Calculated properties

- 2H-carborundum (10-10) [P63mc], slab thickness 10.7 Å, H-passivated: r²SCAN VBM depth below vacuum 5.12 eV
- ordered LiAlSi1.5Ge0.5O6 [P1]: PBEsol+D3 (remark: doubtful: it includes the strain energy of another functional's geometry) E_f -2.68 eV/atom
- TiNiSi2, (001) film, about 10 Å thick (on the ordered crystal's own axes), with Ta for the outermost Ti: PBEsol mean nearest-neighbor separation 2.351 Å, distance between the outermost atomic planes 7.678 Å, first-neighbor distance from a substitutional site to the film's host atoms 2.521 Å
- MoIr (11-20) [P-6m2], film thickness 4.1 Å: LDA work function φ 5.10 eV
- FePdNi [Imm2]: MACE-MPA-0 (machine-learned potential) (remark: without LO-TO splitting) highest phonon wavenumber at q = 0 (without LO–TO splitting) 209 cm^-1
- defect chalcopyrite CdGa2Se4 [I-4], Bi substituting for Cd, 1 in 5: PBE calculated largest E_g near the Fermi energy 1.375 eV, calculated electronic gap between occupied and empty levels 0.000 eV [experiment: undoped CdGa2Se4 (I-4): band gap 2.43 eV (single crystal, photoelectric measurements)]
- hexagonal rhodium monoboride (10-10), film thickness 5.8 Å: PBE calculated electronic band gap 0.00 eV
- ordered PdGe0.5Si0.5 (010) [Pmc21], film thickness 6.3 Å: PBE (remark: doubtful) DOS near E_F (about ±0.2 eV) 0.329 states/eV per atom
- ordered Si0.5Ge1.5N2O [P1]: r²SCAN formation energy referenced to the Cmc21 phases of Ge2N2O and Si2N2O 1.954 meV atom⁻¹
- MoSeTe [P63mc]: r²SCAN (remark: doubtful: it includes the strain energy of another functional's geometry) E_f -0.48 eV/atom
- L12 Cu3Ag [Pm-3m]: r²SCAN DOS near E_F (about ±0.4 eV) 0.291 states/eV per atom
- VCoSi (110) [F-43m], film thickness 9.5 Å: r²SCAN EA 4.42 eV
- ordered In0.5GaAl0.5O3 [R3], Pb_In, substituted fraction x = 1/4: PBE+D3(BJ) calculated largest E_g near the Fermi energy 1.506 eV, calculated electronic gap between occupied and empty levels 0.000 eV
- Heusler TiFe2Sn (110), film thickness 6.3 Å: r²SCAN (remark: doubtful) DOS near E_F (about ±0.2 eV) 0.676 states/eV per atom, DOS spin polarization near E_F -38.37 %, largest local magnetic moment (spin contribution) 2.470 Bohr magnetons
- GeSSe [P3m1]: LDA bulk modulus B_0 42 GPa
- Na3Li3Cl4Br2 [C2/m]: PBEsol G_Hill 16.30 GPa, Young's modulus (Voigt–Reuss–Hill average) 40.83 GPa, largest normal-mode wavenumber at the simulation cell's Brillouin-zone center 360.1 cm^-1, Poisson's ratio (Voigt–Reuss–Hill average) 0.253, polycrystalline longitudinal sound velocity 4.315 km s⁻¹, v_t (polycrystal) 2.483 km s⁻¹